Simulation summary

DFT-r2SCAN run on La6Rh2N (lanthanum rhodium nitride) in P21/c finished: EFG Vzz (Rh) = 14.5 ×10²¹ V/m², EFG asymmetry (Rh) = 0.23, EFG Vzz (N) = -0.85 ×10²¹ V/m², EFG asymmetry (N) = 0.12, magnitude of the N quadrupole coupling constant = 0.419 MHz, highest-frequency N NQR line = 0.327 MHz
DFT-r2SCAN run on Dy2Al3Si2 (dysprosium aluminum silicide) in C2/m finished: reflectance at a wavelength of 450 nm = 58 %, reflectance at a wavelength of 550 nm = 57 %, reflectance at a wavelength of 633 nm = 56 %, reflectance at a wavelength of 650 nm = 56 %
r2SCAN+U run on LiAgMnCl6 (lithium silver manganese chloride) in P-31c finished: effective density of states in the valence band at room temperature = 8.4e+19 per cm³, splitting between the top valence band and the next same-spin band = 0.00 eV, splitting between the highest spin-up and highest spin-down valence states = 0.14 eV
r2SCAN+rVV10 run on C22H14Br2N2 in Pnc2 finished: magnitude of the Br quadrupole coupling constant = 569 MHz, highest-frequency Br NQR line = 285 MHz
DFT-r2SCAN run on PbLaPaO2 in I4mm finished: 6s-projected local density of states at the Fermi level per eV per lead atom = 0.027, 6p-projected local density of states at the Fermi level per eV per lead atom = 0.43, 5d-projected local density of states at the Fermi level per eV per lanthanum atom = 0.23, 4f-projected local density of states at the Fermi level per eV per lanthanum atom = 0.086, 6d-projected local density of states at the Fermi level per eV per protactinium atom = 0.29, 5f-projected local density of states at the Fermi level per eV per protactinium atom = 2.41
r2SCAN+rVV10 run on C16H9ClF3N3O2 in Pc finished: per-atom electron population of the occupied C(2p) states = 2.6, barycentre of the filled part of the C 2p band referenced to the valence band edge Ev = -4.92 eV, per-atom electron population of the occupied H(1s) states = 0.7, barycentre of the filled part of the H 1s band referenced to the valence band edge Ev = -5.81 eV, per-atom electron population of the occupied O(2p) states = 4.2, barycentre of the filled part of the O 2p band referenced to the valence band edge Ev = -4.24 eV
r2SCAN+rVV10 run on Ga2GeCl8 in C2/m finished: electron effective mass mn* (density of states) = 1.7 m_e, CB effective density of states at room temperature = 5.5e+19 per cm³, energy separation between the two lowest conduction bands = 0.02 eV, hole eff. mass = 3.3 m_e, hole density-of-states effective mass = 4.9 m_e, effective density of states in the valence band at room temperature = 2.7e+20 per cm³
r2SCAN+U+rVV10 run on KTiBr4 (potassium titanium bromide) in P-1 finished: CBM effective mass = 30.00 m_e
DFT-r2SCAN run on intermetallic Ba2PtSn6 in P-3m1 finished: C_abs/V of a small sphere in water (400–700 nm) = 15 μm²/μm³, C_abs/V of a small sphere in water (700–1350 nm) = 4.8 μm²/μm³
r2SCAN+rVV10 shifted to the HSE06 gap run on RbCdRhBr6 in P312 finished: ordinary index no at 589 nm (E ⊥ c) = 2.05, nc(589 nm) = 1.98
DFT-r2SCAN run on Co4Sb3As in Pmm2 finished: logarithmic derivative of the magnetic moment with respect to volume = 5.85, modulus of hydrostatic compression = 124 GPa
DFT-r2SCAN run on Au4GaBi2Sb (gold gallium bismuth antimonide) in P2/m finished: real dielectric function ε1(633 nm) = -27, imaginary dielectric function ε2(633 nm) = 22